crystal & symmetry & functional & result \\
\hline
F$_{8}$Mn$_{2}$Na$_{8}$O$_{3}$Zn & Cm & r2SCAN+U & ρ 3.65 g cm⁻³; energy relative to competing phases 43 meV atom⁻¹ \\
HfAl$_{4}$GeSb & Amm2 & r²SCAN & ρ 5.63 g cm⁻³; energy relative to competing phases 221 meV atom⁻¹; cohesive energy (E$_{coh}$) 3.99 eV atom⁻¹; N(E$_{F}$) 0.30 per eV per atom \\
Ba$_{4}$F$_{6}$Li$_{2}$O$_{6}$TcTi & I4/mmm & r2SCAN+rVV10 & ρ 5.91 g cm⁻³; energy relative to competing phases 53 meV atom⁻¹; cohesive energy (E$_{coh}$) 5.68 eV atom⁻¹ \\
Mn$_{2}$SbSn & Pnma & r²SCAN & ρ 6.89 g cm⁻³; energy relative to competing phases 17 meV atom⁻¹; cohesive energy (E$_{coh}$) 3.19 eV atom⁻¹; N(E$_{F}$) 0.34 per eV per atom \\